Calculated properties

In₄Mg₅ (P6₃/mcm, No. 193)
functional: r2SCAN
unscreened plasma energy of free electrons: 6.72 eV
least unscreened plasma energy over polarisations: 6.47 eV
lowest plasmon: 11.31 eV
plasmonic quality −ε1/ε2 at 633 nm: 2.2
sunlight absorbed by an opaque piece: 12 %
daylight through a 10 nm film: 17 %